formula	system	functional	remark	log10 of an upper bound on the high-pressure rate constant in s⁻¹ (200 °C)	log10 of an upper bound on the high-pressure rate constant in s⁻¹ (300 °C)	log10 of an upper bound on the high-pressure rate constant in s⁻¹ (400 °C)
gas-phase reaction Ga(SiH3)Cl2 → GaCl2 + SiH3	-	a collision-limit estimate on ωB97M-V//PBE0-D3(BJ)	not checked against measurements	-13.8	-8.2	-4.4
the gas-phase reaction WOCl4(NCMe) → WOCl4 + MeCN	NCMe: acetonitrile	a collision-limit estimate on ωB97M(2)//PBE0-D3(BJ)	not checked against measurements	9.8	11.2	12.1